* gas-phase reaction Sc(N(CH3)2)3 → Sc(CH3NCH2)(N(CH3)2) + HN(CH3)2: transition-state theory on PBE0-D3(BJ) with Lindemann falloff (remark: the same calculation in ωB97M-V missed its lab check on main-group rates; the saddle lies below the separated products) log10 of an upper bound on the rate constant in s⁻¹ (300 °C, in 100 Pa of N2) -3.2
* wurtzite zinc(II) oxide (space group P6_3mc, #186), defect pair of a Zn-site vacancy and Na on the Zn site, most stable configuration on the diffusion path: DFT-PBEsol (remark: the pair may not be bound; a rival form or path lies close; not checked against measurements) lowest principal value of the elastic dipole (positive if it expands the crystal) (charge -3, Fermi level at the valence band top) 5.5 eV, middle principal value of the elastic dipole (positive if it expands the crystal) (charge -3, Fermi level at the valence band top) 5.6 eV, highest principal value of the elastic dipole (positive if it expands the crystal) (charge -3, Fermi level at the valence band top) 5.9 eV